{"formula": "(0001) face of bare cobalt", "case": "ordered monolayer of the carboxylic acid C7H5F9O2 (R-COOH → RCOO* + ½ H2, R = 1H,1H,2H,2H-perfluorohexyl), molecules packed at 2.72 per nm², 1 to a cell", "xc": "rev-vdW-DF2", "remark": "not checked against measurements", "per-molecule reaction energy ΔE_r (from the uncoated surface and gaseous reactant, ΔE_r < 0 favorable) [eV]": -1.34, "reaction energy per unit area relative to the uncoated surface and gas-phase molecules (negative = favorable) [eV/nm²]": -3.7, "work function of the unfunctionalized surface [eV]": 5.23}